Simulation summary

GaN, pair made of a Li interstitial defect and a Mn-for-Ga substitution (Li_{i}–Mn_{Ga}), charge +1, spin 2, about C1 symmetry, nucleus: Ga with 4 N at 1.88 to 2.00 Å and 1 Li at 2.33 Å, 3.39 Å from the atom with the most spin | DD-PBE0 on HSE06 geometries (remark: the isotropic part lacks core polarization) | Fermi contact term for ⁶⁹Ga 23.1 MHz | b(⁶⁹Ga) (axial hf term, A∥ = a + 2b) 1.55 MHz
beta-Ga2O3, pair made of a S-for-O substitution and a C-for-O substitution (SO–CO), charge +1, spin 1/2, on the O site with 3 Ga at a mean 1.91 Å and the O site with 3 Ga at a mean 1.91 Å, about C1 symmetry, nucleus: Ga with 5 O at 1.92 to 2.02 Å, 2.64 Å from the atom with the most spin | PBEsol on HSE06 geometries (remark: this charge is never the stable one; the isotropic part lacks core polarization) | Fermi contact term for ⁶⁹Ga 73.9 MHz | b(⁶⁹Ga) (axial hf term, A∥ = a + 2b) 7.77 MHz